Calculated properties

1. C in Fd-3m, germanium on a lattice site (Ge_{C}), charge-neutral: HSE06 (partly with r2SCAN force constants) + T-matrix and Boltzmann transport (remark: the same calculation in r2SCAN missed its lab check) critical defect concentration for a 10% drop in κL at 300 K 1.3e+18 cm⁻³, critical defect concentration for a 50% drop in κL at 300 K 2.1e+19 cm⁻³
2. AlAs, copper interstitial defect (Cu_{i}), +1 charge state, excluding phonon scattering by free carriers: PBEsol (partly with r2SCAN force constants) + T-matrix and Boltzmann transport (remark: the same calculation in r2SCAN missed its lab check on dopants that give free carriers; the defect's scattering is probably a little low) critical defect concentration for a 10% drop in κL at 300 K 2.7e+18 cm⁻³, critical defect concentration for a 50% drop in κL at 300 K 5.2e+19 cm⁻³
3. zincblende Ge0.5Si0.5, magnesium atom occupying a germanium lattice site (Mg_{Ge}), ordered configuration, charge state 0, spin S = 2/2: HSE06 (partly with r2SCAN force constants) + T-matrix and Boltzmann transport (remark: the same calculation in r2SCAN missed its lab check; leaves out scattering by the defect's spin or reorientation; the change in the bonds probably reaches beyond the atoms calculated; rough, as its electronic state depends on the k-points; the real, disordered material conducts heat much less well) critical defect concentration for a 10% drop in κL at 300 K 2.5e+18 cm⁻³, critical defect concentration for a 50% drop in κL at 300 K 3.8e+19 cm⁻³
4. BN in F-43m, aluminum interstitial defect (Al_{i}), +3 charge state, excluding phonon scattering by free carriers: r2SCAN + T-matrix and Boltzmann transport (remark: this method missed its lab check on dopants that give free carriers; the defect's scattering is probably a little low) critical defect concentration for a 10% drop in κL at 300 K 2.5e+18 cm⁻³, critical defect concentration for a 50% drop in κL at 300 K 3.9e+19 cm⁻³
5. 3C-SiC, hydrogen interstitial defect (H_{i}), -1 charge state, excluding phonon scattering by free carriers: r2SCAN + T-matrix and Boltzmann transport (remark: this method missed its lab check on dopants that give free carriers; the defect's scattering is probably a little low; may not be converged in the phonon mesh) critical defect concentration for a 10% drop in κL at 300 K 1.1e+19 cm⁻³, critical defect concentration for a 50% drop in κL at 300 K 3.1e+20 cm⁻³
6. GaAs, iron interstitial defect (Fe_{i}), uncharged, 2 unpaired e⁻: HSE06 (partly with r2SCAN force constants) + T-matrix and Boltzmann transport (remark: the same calculation in r2SCAN missed its lab check; leaves out scattering by the defect's spin or reorientation) critical defect concentration for a 10% drop in κL at 300 K 1.9e+19 cm⁻³, critical defect concentration for a 50% drop in κL at 300 K 2.8e+20 cm⁻³
7. GaP, lanthanum atom occupying a gallium lattice site (La_{Ga}), charge-neutral: r2SCAN + T-matrix and Boltzmann transport (remark: this method missed its lab check; rough, as an atom is too loosely held to be harmonic) critical defect concentration for a 10% drop in κL at 300 K 1.7e+18 cm⁻³, critical defect concentration for a 50% drop in κL at 300 K 2.3e+19 cm⁻³
8. cubic BAs in F-43m, Ge on As's site, charge -1, no free-carrier scattering: HSE06 (partly with r2SCAN force constants) + T-matrix and Boltzmann transport (remark: the same calculation in r2SCAN missed its lab check on dopants that give free carriers; the change in the bonds probably reaches beyond the atoms calculated) critical defect concentration for a 10% drop in κL at 300 K 1.2e+19 cm⁻³, critical defect concentration for a 50% drop in κL at 300 K 1.4e+20 cm⁻³
9. c-In2O3, hydrogen interstitial defect (H_{i}), +1 charge state, excluding phonon scattering by free carriers: HSE06 (partly with r2SCAN force constants) + T-matrix and Boltzmann transport (remark: the same calculation in r2SCAN missed its lab check on dopants that give free carriers; the defect's scattering is probably a little low) critical defect concentration for a 10% drop in κL at 300 K 2.7e+20 cm⁻³
10. β-Ga2O3 in C2/m, Sc on Ga's site, octahedral Ga site, neutral, averaged over directions: r2SCAN + T-matrix and Boltzmann transport (remark: this method missed its lab check) critical defect concentration for a 10% drop in κL at 300 K 3.9e+20 cm⁻³
11. cubic AlP, tantalum atom occupying an aluminum lattice site (Ta_{Al}), uncharged, 2 unpaired e⁻: HSE06 (partly with r2SCAN force constants) + T-matrix and Boltzmann transport (remark: the same calculation in r2SCAN missed its lab check; leaves out scattering by the defect's spin or reorientation) critical defect concentration for a 10% drop in κL at 300 K 1.4e+18 cm⁻³, critical defect concentration for a 50% drop in κL at 300 K 4.6e+19 cm⁻³
12. wurtzite BeO in P63mc, hydrogen interstitial defect (H_{i}), q = -1, without phonon-carrier scattering, orientational average: r2SCAN + T-matrix and Boltzmann transport (remark: this method missed its lab check on dopants that give free carriers; the defect's scattering is probably a little low) critical defect concentration for a 10% drop in κL at 300 K 9.4e+18 cm⁻³, critical defect concentration for a 50% drop in κL at 300 K 1.2e+20 cm⁻³